Calculated properties

W (space group Im3̄m) by DFT-PBEsol → bulk modulus B 327 GPa [experimental value: bulk modulus 323.2 GPa (bcc)]